Simulation summary

NaSbSe$_2$ [No. 15] by r2SCAN+rVV10 -> theoretical direct gap E$_g$^dir 0.66 eV [experimental value: NaSbSe2 (Fm-3m): band gap 1.3 eV (298 K, approximate)]
Al$_{16}$NiPb$_7$Se$_{16}$S$_{16}$ [No. 3] by HSEsol -> E$_{form}$ -0.96 eV per atom
LaPd2Ge [Pnma], (101) surface by RPBE -> energy of carbon adsorption with the revised Perdew–Burke–Ernzerhof (RPBE) functional 3.08 eV, RPBE adsorption energy of CH$_3$ 0.50 eV, E$_{ads}$(C) − E$_{ads}$(CH$_3$) (RPBE) 2.58 eV
C [Immm], (101) surface by band alignment (HSE06, as a correction to r2SCAN+rVV10) -> band-edge margin for hydrogen production at pH 7 with the HSE06 hybrid functional -0.23 eV, VBM offset below the O₂/H₂O redox level at pH 7 (HSE06) 0.40 eV, lesser of the H₂ and O₂ evolution margins in neutral water at the lowest-energy facet with the HSE06 hybrid functional -0.23 eV
AuPdTi$_6$ [No. 123] by r2SCAN meta-GGA -> rigidity modulus 53 GPa, elastic modulus (E) 141 GPa
KLaO2 [R-3m], (0001) surface by r2SCAN meta-GGA (remark: may be polar) -> surface energy γ 1.60 J/m2
Sc3AsSe3 [I4132] by r2SCAN+rVV10 -> magnetic moment 0.00 μB/atom
MgO [P-6m2] by r2SCAN meta-GGA -> rigidity modulus 102 GPa, elastic modulus (E) 254 GPa [experimental value: MgO (cubic, Fm-3m): Young's modulus 320 GPa; MgO (periclase (rocksalt), Fm-3m): shear modulus 130.2 GPa (298 K, adiabatic)]
Mo$_4$Ti$_3$Li$_3$Si$_4$N$_{16}$ [No. 156] by r2SCAN meta-GGA -> V/N 10.0 Å^3/atom
K$_2$GeAs$_2$ [No. 72] by rev-vdW-DF2 -> crystallographic density D$_x$ 3.26 g/cm3, decomposition energy (negative if stable) -12 meV atom⁻¹
Cd4B6O13 [I-43m] by a calculation of effective masses (r2SCAN on HSE06's structure, without spin-orbit coupling) -> m*$_{DOS}$,e 0.56 mₑ, valence-band DOS effective mass 21.32 mₑ, mean hole effective mass m$_h$* 7.40 mₑ, minimum interband spacing to the next-higher band over near-edge electron states 3.78 eV, smallest principal value of the conduction-band effective mass tensor 0.58 mₑ, heaviest principal electron mass 0.58 mₑ
Ga$_2$Rh$_2$Ca [No. 70] by r2SCAN meta-GGA -> compression modulus 91 GPa
ZnCu$_2$SiTe$_4$ [No. 31] by r2SCAN+rVV10 -> rigidity modulus 28 GPa, elastic modulus (E) 73 GPa
ZnIr$_2$Sr$_2$ [No. 164] by r2SCAN+rVV10 -> magnetic moment 0.00 μB/atom
NbTa$_3$S$_6$ (0001) surface [No. 182] by r2SCAN+rVV10 (remark: may be polar) -> surface energy γ 1.50 J/m2
Ag$_2$BaSiS$_4$ [No. 121], elements: metals by r2SCAN meta-GGA -> lowest antisite pair formation energy 1.46 eV
AgSr$_4$LiAs$_2$Te$_2$ [No. 59], neutral Te monovacancy (V$_{\mathrm{Te}}$), Te-rich chemical potentials by r2SCAN+rVV10 -> defect formation energy 4.44 eV
Cu$_3$Li (213) surface [No. 139] by r2SCAN meta-GGA -> surface energy γ 1.32 J/m2
Na$_2$Si$_7$As$_6$ [No. 12] by r2SCAN+rVV10 -> crystallographic density D$_x$ 3.30 g/cm3, decomposition energy (negative if stable) 16 meV atom⁻¹, cohesive energy of the solid 3.85 eV per atom
LiSb(PO4)2 [C2/m] by r2SCAN meta-GGA -> E$_{form}$ -2.13 eV per atom
Al$_2$Mn$_3$B$_2$ [No. 65] by r2SCAN meta-GGA -> V/N 10.9 Å^3/atom
AlInSi$_2$Se$_4$S$_2$ [No. 140] by r2SCAN+rVV10 -> crystallographic density D$_x$ 3.44 g/cm3, decomposition energy (negative if stable) 78 meV atom⁻¹, cohesive energy of the solid 3.97 eV per atom
Cd$_2$Ca$_3$As$_2$Se$_2$ [No. 166], neutral Se monovacancy (V$_{\mathrm{Se}}$) by r2SCAN meta-GGA -> change in total supercell magnetisation on introducing a vacancy 0.00 μB
iridium trioxide [No. 204] by r2SCAN meta-GGA -> E$_{form}$ -0.53 eV per atom
Ga$_2$Mg$_3$BaGe$_2$O$_{10}$Cl$_2$ [No. 2] by r2SCAN meta-GGA -> magnetic moment 0.00 μB/atom
SnBeAs$_2$ [No. 33] by HSE06 hybrid DFT -> theoretical VBM–CBM gap 1.08 eV
CaNi35Zn22Ge6 [Cmmm], (001) surface by RPBE (remark: on the CaNi4Zn2Ge side of (001), C next to Ni, O to Ca, Ni and Zn) -> RPBE dissociative adsorption energy of CO$_2$ (adjacent fragments) -0.76 eV
Bi$_2$LiNaTe$_2$Se$_2$ (01$\bar{1}$5) surface [No. 166] by r2SCAN+rVV10 -> surface energy γ 0.43 J/m2
Y2Al25N27 [F222], temperature: 1000, phases: crystal by r2SCAN meta-GGA -> AIMD crystal volume at 1000 K 11.11 Å^3/atom
VWAs4 [C2/m] by OFR2 -> E$_{form}$ -0.28 eV per atom
c-silicon, H interstitial (H$_{\mathrm{i}}$) by r2SCAN, against HSE06's band edges -> position of the defect's donor level below E$_{CBM}$ 0.30 eV, defect acceptor level above the valence band edge 0.84 eV, depth of the defect's deepest level from the nearer band edge 0.30 eV, formation energy of interstitial H⁺ with the Fermi level at the valence band maximum 1.50 eV
ZnAl2SiN4 [I-42m] by r2SCAN meta-GGA -> V/N 10.3 Å^3/atom